Simulation summary

CuSe2Cl (space group P21/c), sheet, 3 layers by HISS+SOC -> average electron effective mass 1.15 m₀